r2SCAN predicts that NaOsAsO6 (P312) has a mass density of 5.72 g/cm³ and an E_coh per atom of 4.56 eV per atom. r2SCAN+D3 predicts that BaZrTeSe2 (Pnma) has a mass density of 5.73 g/cm³ and an energy relative to competing phases of 5 meV/atom.